Calculated properties

When a sheet of SnBiSbTe4 [R3m] (1-layer slab) is calculated with DFT-r2SCAN (remark: doubtful), the electron affinity χ is 4.2 eV.
When the InGaP2(110) surface [Pmn2_1] (7.1-Å-thick slab) is calculated with PBE0@PBE, the electron affinity χ is 2.9 eV.